DFT-r2SCAN gives NaAm$_{3}$TaO$_{6}$ (space group R-3c) an electrons per atom (filled shells, Am 6d) of 1.0, a band centre from the valence band top (filled shells, Am 6d) of -5.35 eV, an electrons per atom (filled shells, Am 5f) of 6.8, a band centre from the valence band top (filled shells, Am 5f) of -0.41 eV, an electrons per atom (filled shells, Ta 5d) of 2.5 and a band centre from the valence band top (filled shells, Ta 5d) of -6.52 eV.
DFT-r2SCAN gives La2Cu3In5 (space group Ibam) a formation energy of -0.43 eV/atom.
r²SCAN+rVV10 predicts that C$_{10}$H$_{12}$N$_{2}$O$_{10}$Zn$_{2}$ (space group P2$_{1}$/c) has a field gradient Vzz (N) of -8.21 ×10²¹ V/m², a field gradient's asymmetry (N) of 0.49, a quadrupole coupling size (N) of 4.06 MHz, a highest NQR line (N) of 3.54 MHz, a field gradient Vzz (Zn) of 1.48 ×10²¹ V/m² and a field gradient's asymmetry (Zn) of 0.38.
DFT-r2SCAN predicts that La$_{2}$Rh$_{4}$AlGe$_{3}$ (space group P-4m2) has a unscreened plasma energy of free electrons of 3.79 eV, a least unscreened plasma energy over polarisations of 2.51 eV, a lowest plasmon of 14.75 eV, a sunlight absorbed by an opaque piece of 43 %, a daylight through a 10 nm film of 30 % and a width of hyperbolic range of 0.00 eV.